DFT results

Q: What does r2SCAN+rVV10 give for Na$_4$Li$_3$Ba$_8$AgTe$_8$F$_8$ in Pmm2?
A: The net spin moment is 0.0 Bohr magnetons per atom.

Task: estimate the r2SCAN+rVV10 result for La$_{37}$Ga$_{36}$ in Immm (remark: the magnetic order is undecided).
Answer: net spin moment 0.1 Bohr magnetons per atom